We ran scalar-relativistic MP2 on an isolated pair of neutral Sb and Hf atoms (lowest electronic state found, relative to the separate atoms) (remark: not checked against measurements; lacks spin-orbit coupling, which matters here) and found that its potential energy of interaction with the atoms 1.8 Å apart is 8.383 eV, its potential energy of interaction with the atoms 2 Å apart is 1.466 eV, its potential energy of interaction with the atoms 2.2 Å apart is -1.543 eV and its potential energy of interaction with the atoms 2.4 Å apart is -2.186 eV.
When an isolated pair of neutral Sn and Bi atoms (lowest electronic state found, relative to the separate atoms) is calculated with scalar-relativistic MP2 (remark: not checked against measurements; lacks spin-orbit coupling, which matters here), the potential energy of interaction with the atoms 1.2 Å apart is 150.3 eV, the potential energy of interaction with the atoms 1.3 Å apart is 97.15 eV, the potential energy of interaction with the atoms 1.4 Å apart is 63.17 eV, the potential energy of interaction with the atoms 1.5 Å apart is 41.11 eV, the potential energy of interaction with the atoms 1.6 Å apart is 26.54 eV and the potential energy of interaction with the atoms 1.8 Å apart is 10.22 eV.
When the isolated neutral H–Ga diatomic system (state: lowest found, energy reference: free atoms) is calculated with scalar-relativistic MP2 (remark: not checked against measurements), the potential energy of interaction with the atoms 0.6 Å apart is 40.01 eV, the potential energy of interaction with the atoms 0.7 Å apart is 23.85 eV, the potential energy of interaction with the atoms 0.8 Å apart is 13.88 eV, the potential energy of interaction with the atoms 0.9 Å apart is 7.531 eV, the potential energy of interaction with the atoms 1 Å apart is 3.459 eV and the potential energy of interaction with the atoms 1.1 Å apart is 0.861 eV.
We ran scalar-relativistic Hartree-Fock on an isolated pair of neutral C and Mn atoms (lowest electronic state found, relative to the separate atoms) (remark: not checked against measurements) and found that its potential energy of interaction with the atoms 0.8 Å apart is 58.59 eV, its potential energy of interaction with the atoms 0.9 Å apart is 33.52 eV, its potential energy of interaction with the atoms 1 Å apart is 19.97 eV, its potential energy of interaction with the atoms 1.1 Å apart is 12.45 eV, its potential energy of interaction with the atoms 1.2 Å apart is 8.138 eV and its potential energy of interaction with the atoms 1.3 Å apart is 5.447 eV.